- ZrNi2Sn (P63/mmc): WC electronic density of states near the Fermi level (within about 0.2 eV) 0.687 states/eV per atom
- WNi3Zn2 (P4/mmm), (110) surface, 5.6 Å film: PBEsol work function 4.6 eV